First-principles data

According to r2SCAN meta-GGA, Lu3Sc3Se4S4 (P-1) has a ΔEf of -2.14 eV/atom.
According to PBEsol0, neutral antisite Al on the In sublattice in orthorhombic Sc5In2AlN8 (C222) (supercell of 48 atoms) has a calculated largest Eg near the Fermi energy of 2.785 eV and a calculated ε(lowest unoccupied) − ε(highest occupied) of 2.785 eV.
At the DFT (PBEsol) level, Cu8Pt3 (C2/m) shows an average DOS within approximately ±0.4 eV of the Fermi level of 0.376 states/eV per atom.
At the HSE06 hybrid DFT level, monoclinic NaH3N2C2O3 (P2_1/m) shows a calculated largest Eg near the Fermi energy of 3.288 eV and a calculated ε(lowest unoccupied) − ε(highest occupied) of 3.288 eV.
According to DFT (PBEsol), a Ni-on-Co substitution in tetragonal CoAgAl2 (I-4m2) (substituted fraction x = 1/9) has a unit-cell parameter a of 3.662 Å, a unit-cell edge length c of 8.123 Å, an average distance from the dopant site to its 12 nearest neighbors of 2.700 Å and a volumetric strain based on volume per atom of 0.157 %.
According to r2SCAN+rVV10+SOC, a Sc-on-Zn substitution in chalcopyrite zinc tin arsenide (I-42d) (substituted fraction x = 1/8) has a ΔE_sub of -0.41 eV.
According to HSE06 hybrid DFT, Hg13Bi2Se9Te6 (P1) (close pair) (remark: doubtful: it includes the strain energy of another functional's geometry) has a defect–defect interaction energy (negative if attractive) of -0.734 eV.
According to r2SCAN+D3(BJ)-ATM+SOC, a nanosheet of monoclinic SnTeS4 (C2/m) (5-layer) has a hole effective mass (harmonic mean over directions) of 0.504 m_0.
According to r2SCAN meta-GGA, the tetragonal Ta6VFe (100) surface (I4/mmm) (film 8.9 angstroms in thickness) has an average DOS within approximately ±0.2 eV of the Fermi level of 0.994 states/eV per atom.
At the rev-vdW-DF2 level, the (101) surface of tetragonal ZnSe (zinc selenide) (P4_2/mnm) (film 10.4 angstroms in thickness) (remark: doubtful: it includes the strain energy of another functional's geometry) shows a γ_surf of 0.47 J/m2. When ZnSe (F-43m) is measured, the surface energy is 0.6 J/m² ((110) face, fracture energy, fracture experiments).
At the PET-MAD-S 1.6 (machine-learned potential) level, a neutral vacancy on the Al sublattice (next to 2 As and 2 Sb) in orthorhombic Ga3Al3As2Sb4 (Pmm2) (24-atom supercell, elemental reference states) shows an E_form of 2.94 eV.
According to PET-OMat-S+D3(BJ) (machine-learned potential), a neutral vacancy on the Cd sublattice (next to 4 Te) in monoclinic MgCd4Se2Te3 (Cm) (30-atom supercell, elemental reference states) has an E_form of 2.14 eV.